Computed values

LDA gives a (11-20)-oriented ordered In0.5Al0.5As surface in No. 156 (4.1 Å thick film) (remark: doubtful: it includes the strain energy of another functional's geometry) a γ_surf of 0.59 J/m².

HSEsol predicts that MnSb4Se7 in C2/m (remark: not the ground state) has a max. atomic spin moment m_s of 4.523 Bohr magnetons.

HSE06 predicts that CsCuCdSeS in No. 12 (remark: doubtful: the cell and its end members may not have kept one structure) has a ΔH_mix relative to CsCuCdSe2 (Cmme) and CsCuCdS2 (Cmme) of 2.226 meV per atom.

PET-OMat-S (machine-learned potential) predicts that BaFeP in P4/nmm has a heat of formation of -0.75 eV atom⁻¹.

r²SCAN gives Hf substituting for Ti (6-fold site) in Ti5CuSb2 in I4/mcm (5% Hf) a lattice parameter a of 10.42 Å, a lattice parameter c of 5.162 Å, an average distance from the dopant site to its 6 nearest neighbors of 2.746 Å and an atomic volume change ΔΩ/Ω_0 of 1.114 %.

r²SCAN gives a neutral F interstitial (F_i) in K4H2ClBr in No. 10 (32-site supercell) a largest host-atom relaxation distance of 2.845 Å.

vdW-DF-cx predicts that HfTa2WC4 in No. 8 has a heat of formation of -0.64 eV atom⁻¹.

HISS gives Zr substituting for Pt (Zr_Pt) in L12 CrPt3 in No. 221 (substituted fraction x = 1/24) a D(E) averaged from about 0.4 eV below to about 0.4 eV above E_F of 0.404 states/eV per atom, a spin polarisation in the vicinity of the Fermi level of 4.65 % and a max. atomic spin moment m_s of 3.499 Bohr magnetons.

BLYP gives Sb substituting for Si (Sb_Si) in a sheet of SiTe2 (silicon ditelluride) (substituted fraction x = 1/8) a calculated largest spacing between adjacent energy levels near the Fermi level of 0.886 eV and a calculated occupied-unoccupied gap of 0.000 eV.

PBEsol predicts that a (100)-oriented Ag3PTe4 surface in No. 31 (17.3 Å thick film) has an electron affinity of 4.08 eV.

Measurements on Al2O3 (phase not stated) find an electron affinity of 1.35 eV. PBEsol predicts that a (001) slab of Al2O3 (alumina) in No. 14 (10.1 Å thick film) has an electron affinity of 5.02 eV.

HISS gives the (110) surface of Sc3TiIr4 in P4/mmm (4.4 Å film) a work function Φ of 4.01 eV.